Simulation summary

- strontium copper tungstate (No. 12): DFT (r2SCAN) energy separation to the next valence band of the same spin 0.48 eV
- Al₂Ir₂Sc (No. 127): DFT (r2SCAN) optical dielectric constant (real part, 633 nm) -3.1, dielectric loss factor ε″ at 633 nm wavelength 14
- CrSrN₃ (No. 11): DFT (r2SCAN) volume magnetization μ_0M 0.17 T, degree of spin polarisation at the Fermi energy 98 %
- Hf2TaInC2 (P63/mmc): DFT (r2SCAN) ε″ (interband, 3 eV) 14, ε″ (interband, 5 eV) 9.1
- Ga₂Ni₂Mn (No. 164): DFT (r2SCAN) ⟨V_Bader⟩(Mn) 12.0 Å^3, ⟨V_Bader⟩(Ni) 13.6 Å^3, ⟨V_Bader⟩(Ga) 14.8 Å^3
- Hf4Ti3 (P63/m): DFT (r2SCAN) volume per atom 20.2 Å³ per atom
- RuCeH₆ (No. 166): DFT (r2SCAN) volume per atom 8.2 Å³ per atom
- Zn₂PbBaF₈ (No. 82): DFT (r2SCAN) valence-band separation E_v1 − E_v2 0.76 eV
- CdK₆O₄ (No. 186): DFT (r2SCAN) Pugh ratio (K/G) 2.25, longitudinal sound velocity v_L 4.41 km/s, transverse acoustic velocity 2.33 km/s, average sound velocity 2.61 km/s, T_D 288 K, κ_ph,min 0.70 W/m-K
- BaPa(PO4)2 (C2/c): DFT (r2SCAN) volume per atom 13.4 Å³ per atom
- ZrNb2W (P4/mmm): DFT (r2SCAN) optical dielectric constant (real part, 633 nm) -5.1, dielectric loss factor ε″ at 633 nm wavelength 25
- BiSnNi₂ (No. 59): DFT (r2SCAN) Ni 3d PDOS at E_F (states/eV/Ni atom) 0.63, Sn 5s PDOS at E_F (states/eV/Sn atom) 0.071, Sn 5p PDOS at E_F (states/eV/Sn atom) 0.32, Bi 6s PDOS at E_F (states/eV/Bi atom) 0.061, Bi 6p PDOS at E_F (states/eV/Bi atom) 0.41
- V3Te2Se2 (C2/m): DFT (r2SCAN) volume per atom 22.1 Å³ per atom
- MnRb₃H₈ (No. 186): DFT (r2SCAN) number of electrons in occupied 4p states per Rb atom 6.0, mean energy of the filled rubidium 4p states measured from the valence band edge -10.71 eV, number of electrons in occupied 3d states per Mn atom 5.7, mean energy of the filled manganese 3d states measured from the valence band edge -2.31 eV, number of electrons in occupied 1s states per H atom 1.3, mean energy of the filled hydrogen 1s states measured from the valence band edge -2.44 eV
- Cu2Ga2Se7Cl8 (C2/c): r2SCAN+rVV10 computed bandgap energy 1.78 eV
- Pd2IrTe6 (C2/m): r2SCAN+rVV10 σ_abs/V for a small spherical nanoparticle in water at λ = 400–700 nm 18 μm²/μm³, σ_abs/V for a small spherical nanoparticle in water at λ = 700–1350 nm 5.5 μm²/μm³
- Mn₂CdPbF₈ (No. 65): r2SCAN+U Mn-projected spin moment magnitude from a calculation with spin-orbit coupling 4.23 μB
- CuTiGeSi (No. 129): DFT (r2SCAN) bulk modulus B 135 GPa
- β-sodium titanium pyrophosphate: r2SCAN+U shear modulus μ 36.0 GPa, elastic modulus 91.6 GPa, Poisson ratio 0.27, ρ 2.98 g/cc, bulk modulus B 65.1 GPa, universal anisotropy 0.66
- RaNiCm₂O₅ (No. 71): r2SCAN+U shifted to the HSE06 gap refractive index along the a axis at 589 nm 2.19, refractive index for 589 nm light polarised parallel to the b-axis 2.17, n (E ∥ c, λ = 589 nm) 2.21
- Mg2Pd8Si (Immm): DFT (r2SCAN) bare plasma frequency ω_pl 4.41 eV, Fermi velocity v_F (rms) 6.44 ×10⁵ m/s, bulk resistivity × electron mean free path 17.0 ×10⁻¹⁶ Ω m², minimum plasma frequency 4.06 eV, maximum plasma frequency 4.76 eV, ρλ product along the best axis 14.9 ×10⁻¹⁶ Ω m²
- La2SeS (R-3m): r2SCAN+rVV10 average La Bader charge 1.55 e, average Se Bader charge -1.47 e, average S Bader charge -1.63 e
- AuHf₄Si₄ (No. 12): DFT (r2SCAN) (ρλ)_max (worst transport axis) 25.0 ×10⁻¹⁶ Ω m²
- SnNaRbF₆ (No. 163): hybrid DFT (HSE06) computed minimum direct band gap 7.97 eV, computed band gap with SOC 7.94 eV, computed minimum direct band gap with spin-orbit coupling 7.96 eV